r²SCAN run on Os2PtBe (space group F-43m) finished: calculated band gap Eg = 0.00 eV
GW (G₀W₀@r2SCAN) run on B₂CoO₆Sc (space group R-3), start: r²SCAN finished: calculated band gap Eg = 3.44 eV
r²SCAN run on Bi₂Pd (space group Pa-3) finished: calculated band gap Eg = 0.00 eV; vs experiment: Bi2Pd (phase not stated): band gap = 0 eV (a metal, no gap)
r²SCAN run on H₇LuOsSr (space group P3m1) finished: calculated band gap Eg = 3.14 eV
HSE06 run on Mn₂NaSSb (space group P4mm) finished: calculated band gap Eg = 1.34 eV
HSE06 run on K4MgSb2 (space group R-3m) finished: calculated band gap Eg = 1.18 eV
HSE06 run on FePS (space group P2₁/c) finished: calculated band gap Eg = 2.09 eV; vs experiment: band gap = 0.25 eV (arsenopyrite type, ceramic, thermal gap, from resistivity above 500 K, resistivity vs temperature)
DD-r2SCANH with spin-orbit coupling run on barium yttrium oxide (BaY₂O₄) (space group Pnma) finished: calculated band gap Eg = 5.93 eV